First-principles data

1. Hf [R-3m, no. 166]: r²SCAN mean Bader basin volume (Hf) 22.4 Å³
2. VPdSe4 [Cm, no. 8]: r2SCAN+rVV10 mean Bader basin volume (Pd) 15.3 Å³, mean Bader basin volume (V) 9.6 Å³, mean Bader basin volume (Se) 25.8 Å³
3. Cr2SeSCl2 [Pmm2, no. 25]: r2SCAN+rVV10 mean Bader basin volume (Cr) 9.8 Å³, mean Bader basin volume (Se) 25.0 Å³, mean Bader basin volume (S) 23.7 Å³, mean Bader basin volume (Cl) 27.8 Å³
4. Al11RhY [C2/m, no. 12]: r²SCAN mean Bader basin volume (Y) 16.6 Å³, mean Bader basin volume (Rh) 32.5 Å³, mean Bader basin volume (Al) 15.2 Å³